Computed values

Ga5P4As (I-4m2) by PET-OMAD-S+D3(BJ) (machine-learned potential) → shear modulus (Hill average) 44.29 GPa, Young's modulus (Hill average) 112.5 GPa, elastic constant C11 149.5 GPa, elastic constant C12 33.19 GPa, elastic constant C13 61.82 GPa, elastic constant C33 120.4 GPa
Au2GeSe3 (Cc) by DFT-LDA → volume 22.6 Å³/atom
AgCoS2 (C2/m) by GGA-PBEsol (remark: doubtful: it relaxed to a cell whose proportions differ from the given one's by over 8%) → theoretical band gap 0.20 eV
Ag2ZrTeO6 (R3) by RS-DDH+SOC → theoretical band gap 3.13 eV